Calculated properties

Within r2SCAN+D4, AlOCl (Pmmn) is found to have a net magnetic moment of 0.0 μB/atom. Within HSE06 hybrid DFT, Bi4SnS7 (P-3m1) is found to have a calculated band gap of 1.1 eV. LiSb2As (P4/mmm) was studied in r2SCAN+rVV10, where its formation energy equals -0.1 eV/atom. KInO2 (R-3m) was studied in r2SCAN+rVV10, where its volume equals 14 Å³/atom. LiCuAl2 (Fm-3m) was studied in PBEsol with the coupling to phonons, where its Sommerfeld coefficient γ equals 2.55 mJ/(mol K²). Within r2SCAN meta-GGA, Rb2SiH6 (Fm-3m) is found to have a formation energy of -0.3 eV/atom. Li2ThAs2 (P-3m1) was studied in HSE06+D3, where its volume equals 21 Å³/atom. MgPt (P4/mmm) was studied in GGA-PBEsol, where its calculated band gap equals 0.0 eV. Li4TiO4 (Cmcm) was studied in r2SCAN meta-GGA, where its density equals 2.61 g/cm³, its energy above competing phases equals -5 meV/atom and its cohesive energy equals 5.07 eV/atom. Within optB86b-vdW, K3TlCl4 (Pm-3m) is found to have a net magnetic moment of 0.0 μB/atom. Within a calculation of effective masses (r2SCAN on HSE06+D3's structure, without spin-orbit coupling), InOCl (Pmmn) is found to have a hole mass in the lightest direction of 0.75 mₑ, a hole mass in the heaviest direction of 14.39 mₑ, a holes' distance to the next band at their edge of 0.00 eV, an electrons' least distance to the next band, among the states near their edge of 2.57 eV and a holes' least distance to the next band, among the states near their edge of 0.00 eV. Within PBEsol, Reuss's bound at 300 K, rock-salt HoAs is found to have a Reuss bulk modulus at 300 K by PBEsol of 83 GPa. Na2Be3Al2F14 (P21/m) was studied in r2SCAN, of the electrons alone, at long wavelengths, where its birefringence equals 0.011 and its refractive index equals 1.295. Within PBEsol, fully quasi-harmonic, LaTcPO (P4/nmm) is found to have a mean linear thermal expansion at 300 K in the full quasi-harmonic approximation by PBEsol of 6.7 10⁻⁶/K. LiLuCl4 (P2/c) was studied in r2SCAN+D4, where its net magnetic moment equals 0.0 μB/atom. Ho2Yb7O10 (Cmcm) was studied in a learned potential, at 300 K with vibrations, on a structure that the potential relaxed and DFT didn't, where its volume at 300 K with vibrations by a learned potential equals 14.23 Å³ per atom. LuInSn2 (P4/mmm) was studied in r2SCAN+rVV10, where its volume equals 24 Å³/atom. NbH (Cccm) was studied in r2SCAN meta-GGA, where its formation energy equals -0.3 eV/atom. Within a calculation of masses (PBEsol's bands fitted to HSE06's, without spin-orbit coupling), YHSe (P-6m2) is found to have an assured density-of-states mass of the electrons in HSE06 of 0.28 mₑ. IBr (Cmcm) was studied in r2SCAN+D4, where its static dielectric constant equals 16. Within PBEsol, fully quasi-harmonic, LiPrBr2 (P63/mmc) is found to have a mean linear thermal expansion at 300 K in the full quasi-harmonic approximation by PBEsol of 36.6 10⁻⁶/K. Within r2SCAN with independent particles and HSE06's gap, AgNbMoO6 (Cm) is found to have an electronic permittivity by independent particles of 5.32, a spread of the onset of absorption between polarisations of 0.63 eV, a limiting solar efficiency of a film 500 nm thick of 12.0 % and an absorption coefficient at 589 nm of 0.00 per μm. Rb4(N3)3I (P4/mbm) was studied in HSE06 hybrid DFT, where its calculated band gap equals 5.3 eV. Within r2SCAN meta-GGA, Sc2PtCd (Fm-3m) is found to have a spin polarisation of the current, negative for the minority spin of 0.0 %, a lowest plasma frequency of any direction of 4.54 eV, a highest plasma frequency of any direction of 4.54 eV, a resistivity times mean free path of 13.1 10⁻¹⁶ Ω m², a resistivity times mean free path, along the best axis of 13.1 10⁻¹⁶ Ω m² and a resistivity times mean free path, along the worst axis of 13.1 10⁻¹⁶ Ω m².